Zn(C<sub>2</sub>H<sub>5</sub>)<sub>2</sub> adsorbed on Mo(110) with an F precoverage of 10.7 nm⁻² (1.12 nm² cell) was studied in r2SCAN+rVV10//rev-vdW-DF2 (remark: the same calculation in rev-vdW-DF2 missed its lab check on clean surfaces; the layer rearranges into a higher form than its reference, and a lower one may exist; an adsorbed state may be short-lived; it may split as it lands; the layer has a lower arrangement that the search missed), where its ΔE<sub>ads</sub> relative to the clean surface (positive = weaker adsorption) equals 0.26 eV.
atomic O adsorbed on Ru(0001) precovered with 1.3 PhEt per nm² (1.59 nm² cell, PhEt: ethylbenzene) was studied in RPBE//rev-vdW-DF2 (remark: the same calculation in rev-vdW-DF2 missed its lab check on clean surfaces; the clean surface's cell may differ in width), where its ΔE<sub>ads</sub> relative to the clean surface (positive = weaker adsorption) equals -0.03 eV.